Calculated properties

Task: estimate the r²SCAN+rVV10 result for NbF<sub>4</sub> (space group I4/mmm, No. 139).
Answer: mean Bader atomic volume of niobium 10.3 Å^3 and mean Bader atomic volume of fluorine 13.8 Å^3

Q: What does r²SCAN+rVV10 give for Li<sub>3</sub>TeSe<sub>3</sub>Cl (space group R3m, No. 160)?
A: The VBM-referenced center of mass of the occupied Cl 3p partial DOS is -2.47 eV.

Q: What does r²SCAN give for MnCuZn<sub>2</sub> (space group Fm-3m, No. 225)?
A: The number of 3d electrons per manganese atom in filled states is 5.8, the barycentre of the filled part of the Mn 3d band referenced to the Fermi energy is -3.19 eV, the number of 3d electrons per copper atom in filled states is 9.8, the barycentre of the filled part of the Cu 3d band referenced to the Fermi energy is -3.36 eV, the number of 3d electrons per zinc atom in filled states is 10 and the barycentre of the filled part of the Zn 3d band referenced to the Fermi energy is -7.73 eV.

Q: What does r²SCAN give for MnFeRhSi (space group F-43m, No. 216) (remark: metallic, and in good metals electrons carry most of the heat)?
A: The B/G ratio is 1.99, the longitudinal speed of sound is 6.10 km s⁻¹, the transverse elastic wave velocity v<sub>t</sub> is 3.34 km s⁻¹, the Debye sound velocity v<sub>D</sub> is 3.73 km s⁻¹, the Debye temp. is 482 K and the minimum phonon thermal conductivity is 1.3 W m-1 K-1.